Simulation summary

Calculations on a Ga atom (bonded to 4 O; 3.38 Å from the defect) at interstitial H (charge -1; as H on metal; nearest metals Ga at 1.5 Å, Ga at 2.5 Å, Ga at 2.7 Å, In at 2.9 Å and In at 3.2 Å) in amorphous In-Ga-Zn oxide (In:Ga:Zn = 2:3:1) with r2SCAN (remark: such values missed their lab check; a learned potential made the glass; usually not the lowest form at this charge) yield a C_Q(⁷¹Ga) of 20.4 MHz and an EFG tensor asymmetry of 0.42.
With LAK on r2SCAN geometries, we obtain for Zn<sub>2</sub>SnO<sub>4</sub> (P<sub>4122</sub>) with In at 3.1×10²¹ cm⁻³ on 12.5% of Zn sites (dopants: neutral and periodic, site neighbors: 4 O, lattice: undoped r2SCAN, site symmetry: 2, SOC: off) (remark: not checked against measurements; another form is close in energy, and other methods may prefer it) a band velocity at the Fermi surface normalized to the undoped band's (corrected for the dopant array's band folding) of 1, a spectral weight of the band crossing E<sub>F</sub> after unfolding of 89 %, an In band character at E<sub>F</sub> of 17 % and a host band weight on the substitution site before doping (at the Fermi surface) of 3.6 %.
With r2SCAN+rVV10, we obtain for the reaction Si-O + HCl → Si-Cl + H-O of one molecule with one Si-O bond in borophosphosilicate glass with a 3:2:14 molar ratio of boron to phosphorus to silicon (model composition Si<sub>28</sub>B<sub>6</sub>P<sub>4</sub>O<sub>75</sub>) (at one 1.6 Å bond picked for a low product, with the attacked Si bonded to 4 O, and the leaving O to 1 B and 1 Si at an angle of 140° to the bond, in the product) (remark: the glass is a bond-switching model) a partial charge of the attacked silicon from Bader analysis of 3.21 e, a net atomic charge of the leaving O from Bader analysis of -1.50 e, a q<sub>Bader</sub>(Cl of the molecule) of -0.74 e and an atoms-in-molecules (AIM) net charge of the transferred hydrogen of 0.67 e.
Calculations on Sb in an interstitial position (Sb<sub>i</sub>) in NW (Pm-3m) with RPBE on r2SCAN geometries (remark: not checked against measurements; it pushes an atom of W off its site) yield a solution energy of Sb relative to bulk Sb of 5.66 eV.
Calculations on a Ga atom (with a share of the trapped electrons; neighbours O at 1.91, 1.93, 1.93 and 2.32 Å; nearest metal Ga at 2.59 Å; 1.78 Å from the defect) at an O vacancy (charge 0; the missing O was bonded to 3 Ga and 1 Zn; nearest metals Ga at 1.4 Å, Ga at 1.8 Å, Ga at 2.4 Å, Zn at 2.5 Å and Ga at 3.7 Å) in amorphous multicomponent oxide with In, Ga and Zn cations in a mole ratio of 1:4:1 with HSE06 ΔSCF on r2SCAN geometries (remark: not checked against measurements; a learned potential made the glass) yield a Ga 2p core-level shift (CLS) from the mean Ga binding energy in the pristine film of -0.83 eV.
Calculations on a Ga atom (neighbours O at 1.91, 1.93, 2.05, 2.07 and 2.13 Å; H at 1.62 Å; nearest metal In at 2.97 Å; 1.62 Å from the defect) at an O vacancy with one H 3.5 Å away (charge -1; as H on metal; the missing O was bonded to 3 In and 1 Ga; the metals nearest to the vacant site are In at 1.6 Å, In at 1.8 Å, In at 2.2 Å, Zn at 3.5 Å and Ga at 3.6 Å) in amorphous InGaZnO4 with HSE06 on r2SCAN geometries (remark: such values missed their lab check; a learned potential made the glass; metals trap two of the electrons, and in HSE06 such forms are almost never as stable as charge +1; the sign means little, as η is near 1) yield a C_Q(⁷¹Ga) of 19.5 MHz and an EFG tensor asymmetry of 0.94.
Calculations on the second transition state in the aqueous cleavage of the Si-C bond of Si(OSiH3)(OH)2-CH3 (a cluster model of a low-k organosilicate) by HF with H3O⁺ (3 further explicit waters, etchant at 1 mol/L, its parts already together, associative path; at this point: Si-C breaks and 2 H transfers) with ωB97M-V/SMD//B3LYP-D4 yield a Si(central)–C(leaving) Wiberg index of 0.46, an IAO charge on the central Si atom of 1.89 e and a partial charge on the leaving carbon from intrinsic atomic orbital analysis of -0.88 e.
With PBEsol on r2SCAN+rVV10 geometries, we obtain for a ferroelectric Pca2_1 Hf<sub>0.5</sub>Zr<sub>0.5</sub>O<sub>2</sub>(001) film sandwiched between Mo(110) electrodes under short-circuit conditions (8 cation planes thick, ordered alloy, bcc Mo strained to fit the film, abrupt single-domain model, polarization counted from cubic fluorite, with 1 O added for each outermost cation at its top interface, polarized toward the top interface) (remark: not checked against measurements) a Φ<sub>n</sub>(top interface) − Φ<sub>n</sub>(stoichiometric top interface) of 0.07 eV.
Calculations on the reaction Al(N(CH3)2)2(MeCp)* → Al(N(CH3)2)2* + (MeCp)* on Al-terminated D023-ZrAl3(110) with harmonic transition-state theory on r2SCAN+rVV10//rev-vdW-DF2 (remark: the same calculation in rev-vdW-DF2 missed its lab check on barriers) yield a log10 k<sub>fwd</sub> (s⁻¹) at 200 °C of 8.0, a log10 k<sub>fwd</sub> (s⁻¹) at 300 °C of 8.8, a log10 k<sub>fwd</sub> (s⁻¹) at 400 °C of 9.4, a base-10 logarithm of the per-site reverse rate constant in s⁻¹ at 300 °C and unit coverages of 5.1 and a log10 of the fraction of gas-phase collisions with the surface that lead to reaction at 300 °C of 0.0.
Calculations on the band of the bend of SiH bonded to three Si (6 modes per cell) at the reacting site after the step Si-H* + SiCl4 → Si-SiCl3* + HCl on Si(100)-(2×1):H with one H bonded to each Si of every dimer (1.2 nm² supercell) with r2SCAN+rVV10 (remark: not checked against measurements; the product may have lower forms) yield an IR intensity per cell with the field normal to the surface of 0.8 km/mol.
Calculations on Ni on Al's site in wurtzite AlN (P63mc) (charge -1, 2 unpaired electrons, no free-carrier scattering, 1e20 defects/cm³, 300 K, relaxation-time approximation) with r2SCAN + T-matrix and Boltzmann transport (remark: this method missed its lab check on dopants that give free carriers; the defect's scattering is probably a little low; leaves out scattering by the defect's spin or reorientation) yield an upper cutoff frequency for 50% of the cumulative phonon thermal conductivity of 5.5 THz and a phonon mean-free-path threshold below which 50% of heat conduction occurs of 94 nm.
Calculations on a surface In atom (bonded to 5 O; 1.5 Å below the adsorbate-free surface's top heavy atom) beside the adsorbed product of the step O-H* + AlCl3 → O-AlCl2* + HCl on hydroxylated bixbyite In<sub>2</sub>O<sub>3</sub>(111) surface with 3.4 bridging OH groups per nm² (coverage = 0.56/nm2) with HSE06 ΔSCF on r2SCAN+rVV10 geometries (remark: its lab check passed, but had no case like this; its calibration, in a metal, may not carry over; the product may have lower forms) yield an In 3d5/2 BE (vs. E<sub>vac</sub> of the adsorbate-free surface, one-point calibration to experiment) of 448.82 eV.